DFT results

Formula, Symmetry, System, Method, Result
lithium nickel vanadate, Imma, temperature: 300, "Boltzmann equation in PET-OMat, on a structure that the potential relaxed and DFT didn't", "average phonon linewidth-to-frequency ratio at 300 K from the Boltzmann transport equation with a machine-learned interatomic potential 3.33 %; coherence fraction κ_C/κ_L at 300 K (MLIP, BTE) 8.15 %; 4ph share of the total scattering rate of heat-carrying phonons at 300 K (phonon BTE with an ML potential) 8.4 %; MFP below which phonons contribute 50% of κ_lat at 300 K (ML potential, BTE) 20.8 nm"
InGaN2, I-42d, -, r²SCAN, ΔH_f -0.3 eV per atom
Hg4TeS3, Pmn21, -, r2SCANh, theoretical energy band gap 0.2 eV
Bi₃SiS₆, Cmc2₁, -, r2SCAN+rVV10, theoretical density 5.70 g/cc; decomposition energy ΔE_d (compound minus competing phases) 99 meV per atom; cohesive energy 3.52 eV per atom; DOS(E_F) 0.47 per eV per atom
rock-salt SnTe, Fm-3m, -, "Meep, on r2SCAN+rVV10", polarization extinction ratio (PER) of the wire grid at 248 nm 7.2 dB; transmittance of the wire-grid polariser at a wavelength of 248 nm 34 %
Sr2CuO2Cl, R-3m, -, the Bethe-Salpeter equation for an X-ray absorption spectrum (on r2SCAN's bands), O K-edge XANES first-peak cross section (BSE) 2.14 Mb
K₂Sr₂Si₂O₇, P3̄1m, -, r²SCAN, total magnetic moment per atom 0.0 Bohr magnetons per atom
CoNi₆Al, P4/mmm, -, "r2SCAN+DMFT at 600 K with a fixed double counting, paramagnetic, with an assumed rate for phonons", ρ(T = 600 K) calculated within DMFT 54.9 uOhm cm